First-principles data

amorphous InGaZnO4 with a low mass density of 4.75 g cm⁻³, Zn atom (bonded to 4 O; 3.67 Å from the defect) at interstitial H (charge -1; as H on metal; nearest metals Ga at 1.6 Å, Ga at 2.0 Å, Ga at 2.8 Å, Zn at 3.3 Å and In at 3.4 Å) by HSE06 on r2SCAN geometries (remark: such values missed their lab check; a learned potential made the glass; usually not the lowest form at this charge) → ⁶⁷Zn quadrupolar coupling constant C_Q 31.8 MHz